According to r2SCAN+rVV10, As3GaLi4Mn (space group Pmmn, No. 59) has a net magnetization of 0.00 μ_B/atom.